Calculated properties

We ran ωB97M(2)//PBE0-D3(BJ) on the gas-phase reaction Cu(NMe2) → CuH + MeN=CH2 (remark: not checked against measurements) and found that its ΔH(298 K) of reaction is 69.7 kJ/mol.

We ran CCSD(T)//PBE0-D3(BJ) on the gas-phase reaction GeH3(nPr) → GeH4 + propene (remark: not checked against measurements) and found that its ΔH(298 K) of reaction is 98.6 kJ/mol.

When the gas-phase reaction GaCl2(NHtBu) → GaCl2(NH2) + Me2C=CH2 is calculated with PBE0-D3(BJ) (remark: not checked against measurements), the ΔH(298 K) of reaction is 70.1 kJ/mol and the reaction entropy at 298 K and 1 bar is 174 J/(mol K).

When the gas-phase reaction cyclo[C(C(CH2)(CH3))CHCHC(CH3)CHCH] → cyclo[C(C(CH2)2)CHCHC(CH3)CHCH] + H is calculated with optB88-vdW//PBE0-D3(BJ), the enthalpy change for the reaction at 298 K is 357.9 kJ/mol.

When the gas-phase reaction Si(CH3)2(N(CH3)2)2 + SiF(OH)(OSiH3)2 → Si(CH3)2(N(CH3)2)(OSiF(OSiH3)2) + HN(CH3)2 (second reactant: a molecular model of a silanol beside a fluoride; surface modeled: silica) is calculated with r2SCAN-D4//ωB97X-D3(BJ) (remark: not checked against measurements), the molar reaction enthalpy ΔrH at T = 298 K is -82.0 kJ/mol.

We ran PW6B95-D3(BJ)//ωB97X-D3(BJ) on the gas-phase oxidative addition Ru(CO)3 + SiH4 → RuH(SiH3)(CO)3 (remark: the same calculation in ωB97M-V missed its lab check on transition metals' reaction enthalpies) and found that its molar reaction enthalpy ΔrH at T = 298 K is -152.3 kJ/mol.

We ran r2SCAN-D4//PBE0-D3(BJ) on the gas-phase reaction CH3CH(OH)CH2NCH2 → CH2CHCH2NCH2 + H2O (remark: not checked against measurements) and found that its enthalpy change for the reaction at 298 K is 75.7 kJ/mol.

When the gas-phase reaction Zn(C2H5)(acac) → ZnH(acac) + C2H4 (acac: acetylacetonate) is calculated with r2SCAN-D4//PBE0-D3(BJ) (remark: the same calculation in ωB97M-V missed its lab check), the enthalpy change for the reaction at 298 K is 101.8 kJ/mol.